Calculated properties

r²SCAN gives Ca₂H(BH₄)₃ (P1) a magnetic moment per atom of 0.00 Bohr magnetons per atom.

r2SCAN+rVV10 predicts that PdAl₂S₄ (P2₁/c) has a magnetic moment per atom of 0.00 Bohr magnetons per atom.

r2SCAN+rVV10 gives TlFeCl₆ (R-3) a magnetic moment per atom of 0.00 Bohr magnetons per atom.

PBE predicts that Ni₂Mn₅O₁₂ (P-1) has a magnetic moment per atom of 0.00 Bohr magnetons per atom.

r2SCANh gives CsYO2 (P63/mmc) a magnetic moment per atom of 0.00 Bohr magnetons per atom.

PBE gives BeZnB₆ (R-3m) a magnetic moment per atom of 0.00 Bohr magnetons per atom.

PBE predicts that EuCo2Ga3 (Cmcm) has a magnetic moment per atom of 0.00 Bohr magnetons per atom.

r²SCAN gives LiCaSbO₄ (P2/c) a magnetic moment per atom of 0.00 Bohr magnetons per atom.

r2SCAN+rVV10 predicts that Te₂Se (P3m1) has a magnetic moment per atom of 0.00 Bohr magnetons per atom.

r²SCAN gives CaMg₄ZnP₄ (P3m1) a magnetic moment per atom of 0.00 Bohr magnetons per atom.

r2SCAN+rVV10 gives BeScSiO4(OH) (P21/c) a magnetic moment per atom of 0.00 Bohr magnetons per atom.

r2SCAN+rVV10 predicts that VMnNi₆ (Fm-3m) has a magnetic moment per atom of 0.62 Bohr magnetons per atom.

r²SCAN predicts that orthorhombic SiP₂ (Pbam) has a magnetic moment per atom of 0.00 Bohr magnetons per atom.

r2SCAN+rVV10 gives Ni3Pb2S2 (R-3m) a magnetic moment per atom of 0.00 Bohr magnetons per atom.

r2SCAN+rVV10 gives Cs₂InGaSe₄ (C2/m) a magnetic moment per atom of 0.00 Bohr magnetons per atom.

r²SCAN predicts that LiV₃O₆ (P2₁/c) has a magnetic moment per atom of 0.40 Bohr magnetons per atom.

r2SCAN+U gives MnThI₆ (C2/m) a magnetic moment per atom of 0.00 Bohr magnetons per atom.

r2SCANh gives AlSbTe (I-4m2) a magnetic moment per atom of 0.00 Bohr magnetons per atom.

r2SCAN+rVV10 gives MoP₃S₂ (P2/m) a magnetic moment per atom of 0.00 Bohr magnetons per atom.

HSE06 gives rock-salt CdTe (Fm-3m) a magnetic moment per atom of 0.00 Bohr magnetons per atom.

r2SCAN+rVV10 predicts that InWO₃F₃ (R3) has a magnetic moment per atom of 0.00 Bohr magnetons per atom.

r²SCAN gives K₄Pt₃O₈ (R-3m) a magnetic moment per atom of 0.00 Bohr magnetons per atom.

r2SCAN+D4 gives PBrCl₂ (Pnma) a magnetic moment per atom of 0.00 Bohr magnetons per atom.

r²SCAN gives Pd6PbBi (P4/mmm) a magnetic moment per atom of 0.00 Bohr magnetons per atom.

PBEsol gives Na₅Mg₁₂Al₁₂ (I-43m) a magnetic moment per atom of 0.00 Bohr magnetons per atom.

PBE predicts that CsLi₄GaO₄ (C222₁) has a magnetic moment per atom of 0.00 Bohr magnetons per atom.

r²SCAN predicts that U₂Ge (Pnma) has a magnetic moment per atom of 0.00 Bohr magnetons per atom.

r²SCAN predicts that KCoFeO₄ (Cc) has a magnetic moment per atom of 0.00 Bohr magnetons per atom.

r2SCAN+rVV10 gives Ba₃Ca₃TlBi₂F (Amm2) a magnetic moment per atom of 0.00 Bohr magnetons per atom.

r²SCAN gives Co₃TiSe₄ (P-4) a magnetic moment per atom of 0.00 Bohr magnetons per atom.

r²SCAN gives Ag₃BiS₃ (R3c) a magnetic moment per atom of 0.00 Bohr magnetons per atom.

PBE gives Mg₂ZnNiO₄ (P4/mmm) a magnetic moment per atom of 0.00 Bohr magnetons per atom.